Simulation summary

When vanadium at the Ti position in TiHfO4 (space group No. 119) (1 out of 5) is calculated with WC, the total spin moment per cell is 1 μB and the maximum site-projected spin moment is 0.849 μB.
When a neutral Al vacancy (site 3 of 5) in Al5P3As2 (space group R3m) (30-atom cell) is calculated with GGA-PBEsol (remark: doubtful: the moment doesn't fit the electron count, so bands are partly filled on this k-mesh), the total spin moment per cell is 0.688 μB and the maximum site-projected spin moment is 0.187 μB.
We ran RPBE on a neutral Ta-on-Si antisite (TaSi) (site 2 of 2) in YSi2TaO8 (space group No. 119) (cell size N_atoms = 36) and found that its total spin moment per cell is 1 μB and its maximum site-projected spin moment is 0.248 μB.
When a neutral Ge vacancy (site 1 of 4) in Ge4S2SeTe (space group Pm) (32-atom cell) is calculated with DFT-LDA (remark: doubtful: the moment doesn't fit the electron count, so bands are partly filled on this k-mesh), the total spin moment per cell is 0.658 μB and the maximum site-projected spin moment is 0.195 μB.
We ran GGA-PBE on a neutral Al vacancy in GaAl3N4 (space group P-43m) (32-atom cell) and found that its total spin moment per cell is 3 μB and its maximum site-projected spin moment is 0.628 μB.
We ran GGA-PBE on a neutral N-site vacancy (VN) (next to 3 Al and 1 In) in AlGaInN3 (space group No. 156) (cell size N_atoms = 36) (remark: doubtful: the moment doesn't fit the electron count, so bands are partly filled on this k-mesh) and found that its total spin moment per cell is 0.520 μB and its maximum site-projected spin moment is 0.027 μB.
When Sn substituting for Sb in a sheet of BiSbTe3 (1 in 4) is calculated with GGA-PBEsol (remark: doubtful: the moment doesn't fit the electron count, so bands are partly filled on this k-mesh), the total spin moment per cell is 0.584 μB and the maximum site-projected spin moment is 0.062 μB.
We ran PW91 on Zn at the Li position (ZnLi) (6-fold site) in MoTiLi2O6 (space group No. 146) (25% Zn-doped) (remark: doubtful) and found that its total spin moment per cell is 1 μB and its maximum site-projected spin moment is 0.498 μB.
We ran GGA-PBEsol on F substituting for O in ilmenite-type LiNbO3 (space group R-3) (1 in 24) and found that its total spin moment per cell is 1 μB and its maximum site-projected spin moment is 0.175 μB.
We ran GGA-PBE on a neutral Mn vacancy in MnO (space group R-3m) (28-atom cell) and found that its total spin moment per cell is 3 μB and its maximum site-projected spin moment is 4.084 μB.
When Cl at the O position (ClO) in O3-CoNaO2 (25% Cl-doped) is calculated with vdW-DF-cx (remark: doubtful: the moment doesn't fit the electron count, so bands are partly filled on this k-mesh), the total spin moment per cell is 6.291 μB and the maximum site-projected spin moment is 2.557 μB.
We ran GGA-PBE on a neutral N-site vacancy (VN) (site 8 of 8) in Al5GaIn2N8 (space group No. 156) (cell size N_atoms = 48) (remark: doubtful: the moment doesn't fit the electron count, so bands are partly filled on this k-mesh) and found that its total spin moment per cell is 0.520 μB and its maximum site-projected spin moment is 0.025 μB.